Simulation summary

Fe-Co-Pd compound Fe$_4$Co$_3$Pd (#139), (100) slab, 7.7 Å thick film by HSE06 hybrid DFT -> magnetic moment 2.35 μB/atom
iron nickel titanium oxide (FeNiTi$_2$O$_6$) (#146) by DFT (PBEsol) -> magnetic moment 0.60 μB/atom
Ti$_2$VSi$_2$Ge (#65), (010) slab, 6.4 Å thick film by optB88-vdW -> magnetic moment 0.08 μB/atom
Co-Ni-Cu compound CoNi$_3$Cu$_3$ (#8) by r2SCAN-L -> magnetic moment 0.48 μB/atom